Calculated properties

With RPBE, we obtain for interstitial O at the (101) twin boundary in MnP-type NiSi (0.99 solute atoms per nm²) (remark: not checked against measurements; a lower structure may exist) a segregation energy from the same sort of site in bulk NiSi (negative if bound) at the most stable site of -1.71 eV.